First-principles data

1. Cu₁₃TiSb₃S₁₆ in No. 218: r2SCAN meta-GGA electrons per atom (filled shells, Sb 5p) 2.5, electrons per atom (filled shells, S 3p) 4.8, band centre from the valence band top (filled shells, S 3p) -4.32 eV
2. NiAlP in No. 216: r2SCAN meta-GGA absorption of a small sphere in water (400 to 700 nm) 5.9 μm²/μm³, absorption of a small sphere in water (700 to 1350 nm) 3.4 μm²/μm³